Simulation summary

* orthorhombic Cd2SSe in Pmc21, orthorhombic, (010) facet, slab thickness = 21.9 Å: HSE06@PBE calculated band gap 1.79 eV
* Mg2Zn2SiGeS8 in C2/m, Li substituting for Zn, 1 in 4: r²SCAN+D3(BJ)-ATM (remark: doubtful: it includes the strain energy of another functional's geometry) substitution energy 0.12 eV